First-principles data

With transition-state theory on HSE06-D3(BJ) on r2SCAN+rVV10 geometries, we obtain for one HF molecule on free-standing nanoporous graphene (one C6 ring removed, 6 edge atoms each passivated by one H) (remark: not checked against measurements; rough, by a factor of ten or more; no tunnelling) a log10 of the rate of crossing the barrier through the sheet in s⁻¹ (per opening, from the gas at 1 bar, 25 °C) of -9.4 and a log10 of the rate of crossing the barrier through the sheet in s⁻¹ (per opening, from the gas at 1 bar, 400 °C) of -1.1.
With transition-state theory on rev-vdW-DF2 on r2SCAN+rVV10 geometries, we obtain for one Ar atom on free-standing monolayer h-BN with a divacancy (remark: not checked against measurements; bonds of the sheet break open; rough, by a factor of ten or more; no tunnelling) a log10 of the rate of crossing the barrier through the sheet in s⁻¹ (per opening, from the gas at 1 bar, 25 °C) of -45.7 and a log10 of the rate of crossing the barrier through the sheet in s⁻¹ (per opening, from the gas at 1 bar, 400 °C) of -17.1.
Calculations on a single HCl molecule on free-standing 1L h-BN with a triangular N-centred four-atom vacancy whose 6 edge atoms are replaced by O with transition-state theory on rev-vdW-DF2 on r2SCAN+rVV10 geometries (remark: not checked against measurements; rough, by a factor of ten or more; no tunnelling) yield a log10 of the rate of crossing the barrier through the sheet in s⁻¹ (per opening, from the gas at 1 bar, 25 °C) of -23.4 and a log10 of the rate of crossing the barrier through the sheet in s⁻¹ (per opening, from the gas at 1 bar, 400 °C) of -7.6.
With transition-state theory on rev-vdW-DF2 on r2SCAN+rVV10 geometries, we obtain for a single O$_{2}$ molecule on pristine unsupported hexagonal BL SiO$_{2}$ (remark: not checked against measurements; rough, by a factor of ten or more; no tunnelling) a log10 of the rate of crossing the barrier through the sheet in s⁻¹ (per opening, from the gas at 1 bar, 25 °C) of -3.4 and a log10 of the rate of crossing the barrier through the sheet in s⁻¹ (per opening, from the gas at 1 bar, 400 °C) of 1.3.